Calculated properties

solute O atom at the [1-10] symmetric tilt CSL boundary Σ19(331) in FCC Cu, most favorable interstitial site, 1 solute per 1.11 nm² of boundary | r2SCAN (remark: this method missed its lab check) | solute segregation energy, referenced to an interstitial site in bulk Cu (negative values favour segregation): -1.04 eV